We ran scalar-relativistic MP2 on an isolated Li⁰–Si⁰ atom pair (lowest-energy state found, with respect to the isolated atoms) (remark: not checked against measurements) and found that its interaction energy ΔE_int at 0.05 Å is 8691.8 eV, its interaction energy ΔE_int at 0.07 Å is 5573.7 eV, its interaction energy ΔE_int at 0.1 Å is 3339.6 eV, its interaction energy ΔE_int at 0.125 Å is 2353.4 eV, its interaction energy ΔE_int at 0.15 Å is 1735.8 eV and its interaction energy ΔE_int at 0.2 Å is 1044.5 eV.
We ran scalar-relativistic ωB97M-V on an isolated Mo⁰–Re⁰ atom pair (lowest-energy state found, with respect to the isolated atoms) (remark: not checked against measurements; lacks spin-orbit coupling, which matters here) and found that its interaction energy ΔE_int at 1.1 Å is 131.0 eV, its interaction energy ΔE_int at 1.2 Å is 77.17 eV, its interaction energy ΔE_int at 1.3 Å is 44.31 eV, its interaction energy ΔE_int at 1.4 Å is 24.32 eV, its interaction energy ΔE_int at 1.5 Å is 12.40 eV and its interaction energy ΔE_int at 1.6 Å is 5.555 eV.
When an isolated Mg⁰–Mn⁰ atom pair (lowest-energy state found, with respect to the isolated atoms) is calculated with scalar-relativistic MP2 (remark: not checked against measurements), the interaction energy ΔE_int at 1.1 Å is 39.92 eV, the interaction energy ΔE_int at 2.6 Å is 0.544 eV, the interaction energy ΔE_int at 2.8 Å is 0.253 eV and the interaction energy ΔE_int at 3 Å is 0.097 eV.
We ran scalar-relativistic PBE0 on an isolated Li⁰–Be⁰ atom pair (lowest-energy state found, with respect to the isolated atoms) (remark: not checked against measurements) and found that its interaction energy ΔE_int at 0.05 Å is 2667.5 eV, its interaction energy ΔE_int at 0.07 Å is 1734.0 eV, its interaction energy ΔE_int at 0.1 Å is 1069.7 eV, its interaction energy ΔE_int at 0.125 Å is 778.7 eV, its interaction energy ΔE_int at 0.15 Å is 595.5 eV and its interaction energy ΔE_int at 0.2 Å is 381.4 eV.
When an isolated Ba⁰–Bi⁰ atom pair (lowest-energy state found, with respect to the isolated atoms) is calculated with scalar-relativistic PBE0 (remark: not checked against measurements), the interaction energy ΔE_int at 0.9 Å is 625.4 eV, the interaction energy ΔE_int at 1 Å is 402.4 eV and the interaction energy ΔE_int at 1.1 Å is 265.3 eV.
When an isolated Cd⁰–Ba⁰ atom pair (lowest-energy state found, with respect to the isolated atoms) is calculated with scalar-relativistic ωB97M-V (remark: not checked against measurements), the interaction energy ΔE_int at 2.4 Å is 2.963 eV, the interaction energy ΔE_int at 2.6 Å is 1.842 eV, the interaction energy ΔE_int at 2.8 Å is 1.199 eV, the interaction energy ΔE_int at 3 Å is 0.713 eV, the interaction energy ΔE_int at 3.25 Å is 0.302 eV and the interaction energy ΔE_int at 3.5 Å is 0.087 eV.
When an isolated pair of neutral Ne and Na atoms (lowest electronic state found, relative to the separate atoms) is calculated with scalar-relativistic ωB97M-V (remark: not checked against measurements), the interaction energy ΔE_int at 2.4 Å is 0.169 eV, the interaction energy ΔE_int at 2.6 Å is 0.122 eV and the interaction energy ΔE_int at 2.8 Å is 0.090 eV.
We ran scalar-relativistic ωB97M-V on an isolated pair of neutral Nb and Bi atoms (lowest electronic state found, relative to the separate atoms) (remark: not checked against measurements) and found that its interaction energy ΔE_int at 0.4 Å is 7793.1 eV, its interaction energy ΔE_int at 0.45 Å is 5454.6 eV, its interaction energy ΔE_int at 0.5 Å is 3918.9 eV, its interaction energy ΔE_int at 0.6 Å is 2173.9 eV, its interaction energy ΔE_int at 0.7 Å is 1275.4 eV and its interaction energy ΔE_int at 0.8 Å is 763.6 eV.
When the Ar + Ar system (two neutral atoms in free space) (lowest-energy state found, with respect to the isolated atoms) is calculated with scalar-relativistic LDA (remark: the same calculation in r2SCAN missed its lab check on noble gases' repulsion below 80 eV), the interaction energy ΔE_int at 0.15 Å is 11281.9 eV, the interaction energy ΔE_int at 0.2 Å is 6480.5 eV, the interaction energy ΔE_int at 0.25 Å is 4132.9 eV, the interaction energy ΔE_int at 0.3 Å is 2847.1 eV, the interaction energy ΔE_int at 0.35 Å is 1965.7 eV and the interaction energy ΔE_int at 0.4 Å is 1396.2 eV.
When an isolated Ti⁰–Pt⁰ atom pair (lowest-energy state found, with respect to the isolated atoms) is calculated with scalar-relativistic r²SCAN (remark: not checked against measurements), the interaction energy ΔE_int at 0.3 Å is 9616.6 eV, the interaction energy ΔE_int at 0.35 Å is 6432.5 eV, the interaction energy ΔE_int at 0.4 Å is 4401.9 eV, the interaction energy ΔE_int at 0.45 Å is 3090.8 eV, the interaction energy ΔE_int at 0.5 Å is 2230.3 eV and the interaction energy ΔE_int at 0.6 Å is 1233.5 eV.
We ran scalar-relativistic ωB97M-V on an isolated I⁰–Hf⁰ atom pair (lowest-energy state found, with respect to the isolated atoms) (remark: not checked against measurements; lacks spin-orbit coupling, which matters here) and found that its interaction energy ΔE_int at 1.8 Å is 10.71 eV, its interaction energy ΔE_int at 2 Å is 2.558 eV, its interaction energy ΔE_int at 2.2 Å is -1.297 eV and its interaction energy ΔE_int at 2.4 Å is -2.956 eV.
When an isolated He⁰–Sc⁰ atom pair (lowest-energy state found, with respect to the isolated atoms) is calculated with scalar-relativistic CCSD(T) (remark: not checked against measurements), the interaction energy ΔE_int at 0.05 Å is 8563.2 eV, the interaction energy ΔE_int at 0.07 Å is 5458.8 eV, the interaction energy ΔE_int at 0.1 Å is 3252.6 eV, the interaction energy ΔE_int at 0.125 Å is 2303.1 eV, the interaction energy ΔE_int at 0.15 Å is 1718.1 eV and the interaction energy ΔE_int at 0.2 Å is 1058.2 eV.